Simulation summary

| Formula | Case | Method | Work function [eV] |
|---|---|---|---|
| TaMgGe | (001)-oriented film, about 14 Å thick (on the ordered crystal's own axes), with Al for the outermost Mg | DFT-r2SCAN | 4.46 |